Calculated properties

compound; case; functional; remark; result
Mg/Ti co-substituted wurtzite GaN with cation-site fractions of 8.33% Mg and 8.33% Ti; 0 GPa, one Ga40Mg4Ti4N48 quasirandom supercell, spatially uniform +P to −P switching through P6_3/mmc; r2SCAN; not checked against measurements; "switching barrier 359.6 meV per formula unit; energy of the reversed state relative to the start, with the dopants left in place 3.2 meV per formula unit; spontaneous polarization (half the charge switched along c) 130.4 μC/cm²"
a-InGaZnO (In:Ga:Zn = 1:1:4); "Ga atom (bonded to 4 O; 3.97 Å from the defect) at an O vacancy (charge +2; the missing O was bonded to 1 In, 1 Ga and 1 Zn; nearest metals Ga at 1.9 Å, In at 2.1 Å, Zn at 2.3 Å, Zn at 3.2 Å and Zn at 3.3 Å)"; r2SCAN; "not checked against measurements; a learned potential made the glass; includes a lasting rearrangement of the glass; without the cell's charged background, about 0.2 eV higher per unit of positive charge; with the core hole its sign may differ"; "initial-state Ga 1s binding-energy shift (relative to its element's mean in the defect-free film) -0.19 eV; initial-state Ga 1s binding-energy shift (relative to the same atom without the defect) -0.10 eV"
amorphous InGaZnO4 of low density (5.24 g/cm³); O atom (bonded to 2 Ga and 1 Zn at 1.83 to 1.89 Å), defect-free, quenched sample 6; r2SCAN with semicore states; "such values missed their lab check; a learned potential made the glass"; quadrupole coupling C_Q of ¹⁷O 5.73 MHz
the gas-phase reaction Pt(CH3)3Cp → Pt(CH3)2Cp + CH3; -; CCSD(T)//PBE0-D3(BJ); not checked against measurements; reaction enthalpy at 298 K 225.7 kJ/mol
an O vacancy near the interface of amorphous HfO2 on amorphous Al2O3; 0.5 Å into the amorphous Al2O3 from interface 2, at a site bonded to 2 Al + 1 Hf; HSE06; "one site in one model; a metastable level; a nearby site is lower; a lower state of another sort isn't counted; not converged with the cell's size; a lower structure may be missing; this method missed its lab check"; "transition level above valence band of amorphous HfO2 (+2/+1) 3.04 eV; transition level below conduction band of amorphous HfO2 (+2/+1) 2.52 eV; transition level above valence band of amorphous Al2O3 (+2/+1) 2.81 eV; transition level below conduction band of amorphous Al2O3 (+2/+1) 2.63 eV"
single Ga impurity in phosphosilicate glass at 1 P : 8 Si; q = +2, ensemble mean over amorphous models, lowest-energy site in each; r2SCAN; "this method missed its lab check; the glass is a bond-switching model"; distance from Ga to its nearest atom 1.92 Å
a 4-atom Fe cluster on monolayer MoS2; unreacted with the surface; r2SCAN+rVV10; "this method missed its lab check; the flat form isn't level"; energy of the heaped or upright form less the flat-lying form -0.78 eV
polar orthorhombic (Pca21) ZrO2 with La on 6.25% of the cation sites and Nb on 6.25% of the cation sites; stress-free, one quasi-random Zr28La2Nb2O64 cell, single domain, axis 1 the long one and 3 along the polarization as counted from fluorite; LDA; not checked against measurements; "elastic constant C44 81 GPa; elastic constant C55 84 GPa; elastic constant C66 120 GPa"
scission of CH3OH* into CH2OH* and H* on γ-TiAl(110) terminated by Al; -; r2SCAN+rVV10//rev-vdW-DF2; "not checked against measurements; the slab's lower magnetic state isn't used"; reaction energy (each species adsorbed separately) 0.06 eV
MoH2Cp2 adsorbed on Mo(321); -; detailed balance with unit sticking on r2SCAN+rVV10//rev-vdW-DF2; the same calculation in rev-vdW-DF2 missed its lab check on binding energies; "log10 of the desorption rate constant in s⁻¹ (200 °C) -37.7; log10 of the desorption rate constant in s⁻¹ (300 °C) -28.1; log10 of the desorption rate constant in s⁻¹ (400 °C) -21.4"
the reaction CCO* → C2* + O* on Ir(111); -; RPBE//rev-vdW-DF2; not checked against measurements; reaction energy (each species adsorbed separately) 1.83 eV
the gas-phase ligand exchange ScCl3 + Al(C2H5)3 → Sc(C2H5)Cl2 + Al(C2H5)2Cl; -; ωB97X-D3(BJ); -; "reaction entropy at 298 K and 1 bar 16.3 J/(mol K); zero-point contribution to the reaction enthalpy -1.6 kJ/mol"
monoclinic (P21/c) HfO2; clamped to the polar phase's (001) plane at -1% biaxial strain, in its own lowest orientation; r2SCAN+rVV10; not checked against measurements; energy relative to the polar Pca21 film -36.7 meV per formula unit
clean Si0.25Ge0.75(001)-2×1; band of the antisymmetric Si-Cl stretch of Cl bonded to Si (one mode per cell) at the reacting site after the step SiH2Cl2(g) → SiHCl2* + H* (at the two atoms of one dimer (bare Si and bare Si)), 2.5 nm² cell; r2SCAN+rVV10; "not checked against measurements; this method's intensities are noisy on Si and Ge, and weak ones by twofold or more; the product may have lower forms"; infrared intensity (per cell, field normal to the surface) 0.7 km/mol
Q³ α-cristobalite SiO2(101) surface (4.9 SiOH nm⁻²); "band of the antisymmetric Hf-O stretch of O bonded to two Hf (mixed with the motion of the slab's own bonds; one mode per cell) at the reacting site after the step Hf-O-H* + HfCl4 → Hf-O-HfCl3* + HCl (earlier: HfCl4 binds at O-H and loses Cl as HCl, then H2O replaces the grafted group's Cl with OH, releasing HCl (three times)), lateral cell size 1.6 nm²"; r2SCAN+rVV10; "the product may have lower forms; less sure, as it couples to atoms that were held"; share of the named motion in the band 29 %
InGaZnO4 (R3m) containing 3.1×10²¹ cm⁻³ of Zr_In defects (25% of In sites); periodically doped crystal, Ga and Zn segregated by layer, neutral dopants, cell held at the pristine r2SCAN size and shape, no spin-orbit interaction; r2SCAN; not checked against measurements; "Fermi level above the conduction band edge (undoped host with as many electrons in rigid bands) 1.979 eV; density of states at the Fermi level (undoped host with as many electrons in rigid bands) 3.4e+21 per eV per cm³"